Formula, Symmetry, Case, Method, Result
Ba2TiMnSe6, P-3m1, -, GGA-PBEsol, E_f -1.32 eV/atom
PtCu3Zn, C2/m, -, HSEsol, electronic density of states near the Fermi level (within about 0.2 eV) 0.224 states/eV per atom
LaRu2Si2N, I4/mmm, "Ge-for-Si substitution (Ge_Si), x_Ge = 25%", r²SCAN+SOC, electronic density of states near the Fermi level (within about 0.4 eV) 0.355 states/eV per atom
Ni2CuSb, -, "thin film exposing the (110) face, thickness t ≈ 10 Å", r²SCAN, work function 4.67 eV